First-principles data

Calculations on CaZrAl4 (R-3m, No. 166) with PBEsol with the coupling to phonons yield a γ of 10.10 mJ/(mol K²).
Calculations on RaAg2 (P6/mmm, No. 191) with PBEsol with the coupling to phonons yield a γ of 2.99 mJ/(mol K²).
With PBEsol with the coupling to phonons, we obtain for La4Mg (I4/m, No. 87) a γ of 35.05 mJ/(mol K²).
With PBEsol with the coupling to phonons, we obtain for Nb3N4 (P-6m2, No. 187) a γ of 12.69 mJ/(mol K²).
With PBEsol with the coupling to phonons, we obtain for AgTe2 (Pa-3, No. 205) a γ of 8.87 mJ/(mol K²).
Calculations on NbPdCu4 (F-43m, No. 216) with PBEsol with the coupling to phonons yield a γ of 16.98 mJ/(mol K²).
Calculations on CaPt3P (P4mm, No. 99) with PBEsol with the coupling to phonons yield a γ of 10.32 mJ/(mol K²).
With PBEsol with the coupling to phonons, we obtain for BeScBr (P-3m1, No. 164) a γ of 6.96 mJ/(mol K²).
With PBEsol with the coupling to phonons, we obtain for Sr2Hg (P4/mmm, No. 123) a γ of 5.42 mJ/(mol K²).
With PBEsol with the coupling to phonons, we obtain for Ca2CuH6 (I4/mmm, No. 139) a γ of 3.22 mJ/(mol K²).
With PBEsol with the coupling to phonons, we obtain for Sr2Rh5B4 (Fmmm, No. 69) a γ of 18.65 mJ/(mol K²).
With PBEsol with the coupling to phonons, we obtain for aluminum diboride (P6/mmm, No. 191) a γ of 1.26 mJ/(mol K²).
With PBEsol with the coupling to phonons, we obtain for Ti2MoCd (P4/mmm, No. 123) a γ of 11.26 mJ/(mol K²).
Calculations on CaRh6Sb4 (P-6m2) with PBEsol with the coupling to phonons yield a γ of 15.75 mJ/(mol K²).
With PBEsol with the coupling to phonons, we obtain for Pb3Sb2 (R-3m) a γ of 4.68 mJ/(mol K²).
Calculations on MgTlIn2 (P4/mmm, No. 123) with PBEsol with the coupling to phonons yield a γ of 6.17 mJ/(mol K²).
Calculations on In3Bi2 (P-3m1, No. 164) with PBEsol with the coupling to phonons yield a γ of 7.76 mJ/(mol K²).
Calculations on PaN2 (Fm-3m, No. 225) with PBEsol with the coupling to phonons yield a γ of 10.47 mJ/(mol K²).
Calculations on Pd5AlI2 (I4/mmm, No. 139) with PBEsol with the coupling to phonons yield a γ of 7.88 mJ/(mol K²).
Calculations on Li2Ca3Al7 (R-3m, No. 166) with PBEsol with the coupling to phonons yield a γ of 15.69 mJ/(mol K²).
With PBEsol with the coupling to phonons, we obtain for SrAu (Cmcm, No. 63) a γ of 3.79 mJ/(mol K²).
Calculations on LiSn (P4/mmm, No. 123) with PBEsol with the coupling to phonons yield a γ of 2.42 mJ/(mol K²).
With PBEsol with the coupling to phonons, we obtain for HfTiN2 (R-3m, No. 166) a γ of 6.07 mJ/(mol K²).
With PBEsol with the coupling to phonons, we obtain for LuRhH3 (Pm-3m, No. 221) a γ of 5.69 mJ/(mol K²).